DFT results

amorphous In-Ga-Zn oxide (In:Ga:Zn = 5:1:3), Zn atom (bonded to 4 O at 1.92 to 2.04 Å) (the highest in coupling of 3 such), defect-free, quenched sample 5
functional: DFT-r2SCAN
remark: such values missed their lab check; a learned potential made the glass
zinc-67 quadrupolar coupling C_Q: 32.7 MHz
electric-field-gradient (EFG) asymmetry η: 0.34

In-Ga-Zn oxide (amorphous, 4:2:3 metal atomic ratio), Zn atom (bonded to 4 O; 3.40 Å from the defect) at an O vacancy with one H 2.2 Å away (charge -1; as H on metal; the missing O was bonded to 1 In, 1 Ga and 2 Zn; the metals nearest to the vacant site are Zn at 1.4 Å, Ga at 1.5 Å, Zn at 2.0 Å, In at 2.4 Å and Zn at 3.4 Å)
functional: DFT-r2SCAN
remark: such values missed their lab check; a learned potential made the glass; it may ionize in a larger cell; metals trap two of the electrons, and in HSE06 such forms are almost never as stable as charge +1
zinc-67 quadrupolar coupling C_Q: 7.7 MHz
electric-field-gradient (EFG) asymmetry η: 0.05

amorphous gallium zinc oxide with an atomic Ga:Zn ratio of 2:1, Zn atom (bonded to 4 O at 1.86 to 2.10 Å), melt-quench model no. 3, without defects
functional: HSE06 on r2SCAN geometries
remark: such values missed their lab check; a learned potential made the glass
zinc-67 quadrupolar coupling C_Q: -31.4 MHz

amorphous In-Ga-Zn oxide (In:Ga:Zn = 1:3:6), Zn atom (bonded to 4 O at 1.85 to 2.11 Å), defect-free, quenched sample 6
functional: DFT-r2SCAN
remark: such values missed their lab check; a learned potential made the glass; the sign means little, as η is near 1
zinc-67 quadrupolar coupling C_Q: -27.3 MHz
electric-field-gradient (EFG) asymmetry η: 0.90

amorphous In-Ga-Zn oxide (In:Ga:Zn = 5:1:6), Zn atom (bonded to 4 O; 3.32 Å from the defect) at an O vacancy holding one H (charge -1; as H on metal; the missing O was bonded to 2 In and 2 Zn; nearest metals Zn at 2.0 Å, In at 2.0 Å, Zn at 2.2 Å, In at 2.4 Å and Zn at 3.1 Å)
functional: HSE06 on r2SCAN geometries
remark: such values missed their lab check; a learned potential made the glass; it may ionize in a larger cell; metals trap two of the electrons, and in HSE06 such forms are almost never as stable as charge +1
zinc-67 quadrupolar coupling C_Q: -11.2 MHz

In-Ga-Zn oxide (amorphous, 1:1:2 metal atomic ratio), Zn atom (bonded to 4 O; 3.73 Å from the defect) at an O vacancy (charge +2; the missing O was bonded to 1 In and 2 Ga; nearest metals Ga at 1.8 Å, In at 2.4 Å, Ga at 2.7 Å, Ga at 3.2 Å and In at 3.6 Å)
functional: DFT-r2SCAN
remark: such values missed their lab check; a learned potential made the glass
zinc-67 quadrupolar coupling C_Q: 30.4 MHz
electric-field-gradient (EFG) asymmetry η: 0.08

amorphous indium zinc oxide with an atomic In:Zn ratio of 1:5, Zn atom (bonded to 4 O at 1.95 to 2.04 Å), melt-quench model no. 5, without defects
functional: DFT-r2SCAN
remark: such values missed their lab check; a learned potential made the glass
zinc-67 quadrupolar coupling C_Q: 32.6 MHz
electric-field-gradient (EFG) asymmetry η: 0.26

amorphous gallium zinc oxide with an atomic Ga:Zn ratio of 1:2, Zn atom (bonded to 3 O; to 4 O without the defect; 1.89 Å from the defect) at an O vacancy holding one H (charge -1; as H on metal; the missing O was bonded to 1 Ga and 3 Zn; nearest metals Zn at 1.8 Å, Zn at 1.9 Å, Zn at 1.9 Å, Ga at 2.3 Å and Zn at 3.2 Å)
functional: HSE06 on r2SCAN geometries
remark: such values missed their lab check; a learned potential made the glass; metals trap two of the electrons, and in HSE06 such forms are almost never as stable as charge +1
zinc-67 quadrupolar coupling C_Q: 15.6 MHz